compound, space group, case, functional, remark, result, measured
Ti2Zr2MoC5, #160, "neutral vacant C site (site 3 of 5), 40-site supercell, all Δμ = 0 relative to the elemental phases", PET-OMAD-S (machine-learned potential), -, formation energy 1.01 eV, -
MgCuSb, #186, "(10-10) surface, 7.5 Å slab", r²SCAN+SOC, -, work function 4.21 eV, -
Ga4As3Sb, Cm, -, r²SCANh+SOC, -, calculated widest gap near the Fermi level 0.200 eV; calculated gap between filled and empty levels 0.200 eV, "GaAs0.75Sb0.25 (alloy, F-43m): band gap = 1.08 eV (film, 300 K, photoemission)"
Ge4Si3, #8, "neutral vacant Si site (site 4 of 6), germanium-rich, 42 atoms/cell", HSE06, doubtful: it includes the strain energy of another functional's geometry, formation energy 3.73 eV, -